DFT results

Calculations on the reaction Si-O + NH3 → Si-NH2 + H-O of one molecule with one Si-O bond in HfSiO$_{4}$ with an amorphous structure (at one 1.6 Å bond picked for a low transition state, with the attacked Si bonded to 4 O, and the leaving O to 2 Si at an angle of 130° to the bond) with r2SCAN+rVV10 (remark: barely checked against measurements; a learned potential made the glass; other bonds change too; probably about 0.2 eV too low, to judge by coupled cluster on molecules; the search is unsure in glasses with a metal; includes the molecule's move from another atom, where it may react more easily; the attacked bond doesn't fully break) yield an activation barrier (from the molecule's lowest state beside the bond) of 1.53 eV.
Calculations on an O atom (neighbours Ga at 1.89 Å (which has 4 O), In at 2.22 Å (6 O), Zn at 2.25 Å (5 O), In at 2.46 Å (6 O), In at 2.54 Å (4 O); 3.01 Å from the defect) at an O vacancy (charge 0; the missing O was bonded to 1 In, 1 Ga and 1 Zn; nearest metals In at 1.8 Å, Ga at 2.5 Å, Zn at 2.6 Å, Zn at 2.7 Å and In at 3.3 Å) in amorphous phase of In-Ga-Zn-O with 3:2:1 cation stoichiometry with r²SCAN (remark: such values missed their lab check; a learned potential made the glass; it may ionize in a larger cell) yield a quadrupole coupling C_Q of ¹⁷O of 3.59 MHz and a field-gradient asymmetry η of 0.20.